First-principles data

| Crystal | Symmetry | Theory | Result |
|---|---|---|---|
| rhombohedral Pb4SnF10 | R-3m | r2SCAN | average volume per atom 17.1 Å^3/atom |
| orthorhombic Ru4Al3P | Pmmm | r2SCAN | electron occupation of the 4d subshell per ruthenium atom 7.6; mean energy of the filled ruthenium 4d states measured from the Fermi level -2.48 eV; electron occupation of the 3p subshell per aluminum atom 2.0; mean energy of the filled aluminum 3p states measured from the Fermi level -4.04 eV; electron occupation of the 3p subshell per phosphorus atom 3.2; mean energy of the filled phosphorus 3p states measured from the Fermi level -5.59 eV |